Simulation summary

With DFT (PBE), we obtain for tetragonal ZnBeS2 in P-4m2 a density of 3.345 g/cm3, an avg. NN distance r_NN of 2.194 angstrom, a mean nearest-neighbour (NN) distance of beryllium for a coordination number of 4 of 2.149 angstrom and a mean nearest-neighbour (NN) distance of zinc for a coordination number of 4 of 2.329 angstrom.

With DFT (PBEsol), we obtain for a two-dimensional (2D) nanosheet of PtSSe a calculated E_gap of 1.47 eV.

Calculations on the (11-20) surface of GaAl2P3 in P3m1 (7.8 Å film) with PET-MAD-S 1.6+D3(BJ) (machine-learned potential) yield a γ_surf of 1.12 J/m2.

Calculations on a (0001) film of Ag (about 14 Å thick, with Ti for the outermost Ag) with PBE+rVV10L yield a N(E) within ~0.2 eV of E_F of 0.878 states/eV per atom, a DOS spin polarization near E_F of 12.94 % and a largest atomic spin magnetic moment of 0.571 μ_B.